Computed values

compound, case, functional, remark, "energy of removal at the most favourable site found, using surface ligands where any are needed [eV]"
"hexagonal La₂O₃(0001), originally bare, with an adsorbed HCl density of 7.5 nm⁻²", "removal of one surface atom as LaCl3(g), 1.20 nm² cell", RPBE//r2SCAN+rVV10, "not checked against measurements; a rebuilt layer, which a real surface needn't reach; an upper bound", 4.06